Calculated properties

When tetragonal Cs2HfBr4I2 (space group I4/mmm) is calculated with DFT (PBEsol), the average volume per atom is 37.7 Å³/atom.